Formula & Case & Method & Remark & Reaction threshold energy from thermochemistry at 0 K [eV] \\
\hline
process e⁻ + GeCl$_{2}$(PH$_{3}$) → GeCl(PH$_{3}$)⁻ + Cl (DEA, gas phase, product anion as loosely associated fragments) & - & CCSD(T)//ωB97X-D3(BJ) & not checked against measurements; a ground state's spin is unsure & 2.90 \\
reaction Ru(C$_{2}$H$_{4}$)(CO)$_{2}$(g) + e⁻ → Ru(CO)$_{2}$⁻(g) + C$_{2}$H$_{4}$(g) & - & CCSD(T)//ωB97X-D3(BJ) & not checked against measurements & 0.20 \\
the gas-phase dissociative ionization e⁻ + InEt3 → InEt2⁺ + C2H5 + 2 e⁻ & - & ωB97M-V//ωB97X-D3(BJ) & not checked against measurements & 8.15 \\
gas-phase dissociative electron attachment e⁻ + EtOH → CH2OH + CH3⁻ & parent molecule: ethanol & ωB97M-V//ωB97X-D3(BJ) & not checked against measurements & 3.63 \\
gas-phase dissociative electron attachment e⁻ + SiPhF2 → SiPhF⁻ + F & - & ωB97M-V//ωB97X-D3(BJ) & not checked against measurements & 4.15 \\
gas-phase electron-impact dissociative ionization WOCl$_{4}$(AsH$_{3}$) + e⁻ → Cl⁺ + WOCl$_{3}$(AsH$_{3}$) + 2e⁻ & - & r²SCAN-D4//ωB97X-D3(BJ) & not checked against measurements & 15.82 \\
the gas-phase dissociative electron attachment e⁻ + HOCO → CO2⁻ + H & parent molecule: hydroxyformyl radical & CCSD(T)//ωB97X-D3(BJ) & not checked against measurements & 0.50 \\
electron-induced dipolar dissociation of gaseous IrO(OH)$_{2}$ into IrO(OH)⁺ and OH⁻ & - & CCSD(T)//ωB97X-D3(BJ) & not checked against measurements & 10.72 \\
gas-phase dissociative electron attachment e⁻ + W(CO)4(CNMe) → W(CO)3(CNMe)⁻ + CO & CNMe: methyl isocyanide & r²SCAN-D4//ωB97X-D3(BJ) & not checked against measurements & 0.32 \\
gas-phase electron-impact dissociative ionization TaHF$_{3}$ + e⁻ → H⁺ + TaF$_{3}$ + 2e⁻ & - & B2GP-PLYP-D3(BJ)//ωB97X-D3(BJ) & not checked against measurements & 16.10 \\
electron-impact ion-pair formation from gas-phase Ni(CO)(PF$_{3}$) producing Ni(PF$_{3}$)⁻ and CO⁺ & - & B2GP-PLYP-D3(BJ)//ωB97X-D3(BJ) & not checked against measurements & 15.10 \\
reaction TiCl$_{4}$(NH$_{3}$)(g) + e⁻ → TiCl$_{4}$⁺(g) + NH$_{3}$(g) + 2e⁻ & - & PBE0-D3(BJ)//ωB97X-D3(BJ) & not checked against measurements & 11.82 \\